Calculated properties

intermetallic MnPt5Ga4 [P4/mmm]; DFT-r2SCAN; D(E) averaged from about 0.2 eV below to about 0.2 eV above EF 0.300 states/eV per atom; spin polarization around the Fermi energy 0.04 %; maximum site-projected spin moment 4.124 μ_B
hexagonal ZrO [P-62m], at 15 GPa; DFT-PBEsol; D(E) averaged from about 0.2 eV below to about 0.2 eV above EF 0.041 states/eV per atom
intermetallic PdCu4Sn [F-43m]; rVV10; D(E) averaged from about 0.2 eV below to about 0.2 eV above EF 0.472 states/eV per atom
intermetallic Nb2CoAl3 [Cmmm]; DFT (LDA); D(E) averaged from about 0.2 eV below to about 0.2 eV above EF 0.724 states/eV per atom; spin polarization around the Fermi energy -21.34 %; maximum site-projected spin moment 0.486 μ_B
hafnium molybdenum tungsten nitride HfMoWN3 [Imm2], under 2.5 GPa pressure; DFT-r2SCAN; D(E) averaged from about 0.2 eV below to about 0.2 eV above EF 0.492 states/eV per atom
intermetallic NiAu3 [I4/mmm]; DFT-r2SCAN (remark: doubtful: the average over energy may be far from the value at the Fermi level itself, and can even change the other way); D(E) averaged from about 0.2 eV below to about 0.2 eV above EF 0.550 states/eV per atom
intermetallic InGaBi2 [C2/m]; DFT-r2SCAN; D(E) averaged from about 0.2 eV below to about 0.2 eV above EF 0.330 states/eV per atom
mercury tin zinc telluride HgSnZn2Te4 [C2/m]; DFT-PBEsol; D(E) averaged from about 0.2 eV below to about 0.2 eV above EF 0.241 states/eV per atom
Sn3Se4Te2 [P3m1]; rev-vdW-DF2; D(E) averaged from about 0.2 eV below to about 0.2 eV above EF 0.473 states/eV per atom
intermetallic CaPbSn4 [Immm]; vdW-DF2; D(E) averaged from about 0.2 eV below to about 0.2 eV above EF 0.512 states/eV per atom
intermetallic Cu2Ag7 [P-31m], under 3 GPa pressure; DFT-PBEsol; D(E) averaged from about 0.2 eV below to about 0.2 eV above EF 0.237 states/eV per atom
hafnium palladium selenide HfPd2Se6 [C2/m], (010) in-plane biaxial strain of -1%; DFT-r2SCAN; D(E) averaged from about 0.2 eV below to about 0.2 eV above EF 0.092 states/eV per atom
211 MAX phase Nb2AlC, +2.4% strain applied along the [11-20] axis; DFT-r2SCAN; D(E) averaged from about 0.2 eV below to about 0.2 eV above EF 0.375 states/eV per atom; strain-induced change in total energy 6.606 meV atom⁻¹; uniaxial stress σ (positive in tension) 5.759 GPa
zirconium palladium antimonide ZrPd2Sb [P63/mmc]; HSE12; D(E) averaged from about 0.2 eV below to about 0.2 eV above EF 0.421 states/eV per atom
intermetallic AuCu [Pm-3m], (001) in-plane biaxial strain of -2.4%; DFT (LDA); D(E) averaged from about 0.2 eV below to about 0.2 eV above EF 0.308 states/eV per atom; avg. Fermi velocity vF 10.50 10⁵ m/s
intermetallic La2InGa [P4/mmm]; DFT-HSE06; D(E) averaged from about 0.2 eV below to about 0.2 eV above EF 0.397 states/eV per atom; avg. Fermi velocity vF 4.415 10⁵ m/s
V7Co [I4/mmm]; DFT-r2SCAN; D(E) averaged from about 0.2 eV below to about 0.2 eV above EF 0.866 states/eV per atom; Hill-averaged shear modulus GH 61.84 GPa; Hill Young's modulus EH 168.7 GPa; C11 283.2 GPa; C12 192.5 GPa; C13 147.2 GPa
intermetallic ScNi4Zn [F-43m], (001) in-plane biaxial strain of +0.75%; HISS; D(E) averaged from about 0.2 eV below to about 0.2 eV above EF 0.370 states/eV per atom; strain-induced change in total energy 0.984 meV atom⁻¹; mean biaxial stress (tension positive) 1.660 GPa
scandium zinc oxide Sc3ZnO [Cmcm]; DFT (LDA); D(E) averaged from about 0.2 eV below to about 0.2 eV above EF 0.625 states/eV per atom
Cu5HF4 [R-3m]; DFT-PBEsol; D(E) averaged from about 0.2 eV below to about 0.2 eV above EF 0.350 states/eV per atom
vanadium chromium gallium carbide VCrGaC [P63mc]; OFR2; D(E) averaged from about 0.2 eV below to about 0.2 eV above EF 0.727 states/eV per atom
intermetallic FeCu7 [Fm-3m]; DFT-PBEsol (remark: not the ground state); D(E) averaged from about 0.2 eV below to about 0.2 eV above EF 0.890 states/eV per atom; spin polarization around the Fermi energy -70.18 %; Hill-averaged shear modulus GH 59.79 GPa; Hill Young's modulus EH 160.2 GPa; C11 209.0 GPa; C12 144.8 GPa
intermetallic Ca2PdAu3In2 [P3m1], (0001) in-plane biaxial strain of -1%; vdW-DF; D(E) averaged from about 0.2 eV below to about 0.2 eV above EF 0.471 states/eV per atom
Ba2Ag3Se2Te2 [I4/mmm]; DFT-HSE06; D(E) averaged from about 0.2 eV below to about 0.2 eV above EF 0.100 states/eV per atom